Calculated properties

With r2SCAN, we obtain for Be-substituted Zn₀.₆₇Mg₀.₃₃O in the rocksalt structure (Be cation-site fraction 8.33%) (stress-free, one quasi-random Zn28Mg16Be4O48 cell) (remark: not checked against measurements) a lattice constant a of 4.234 Å.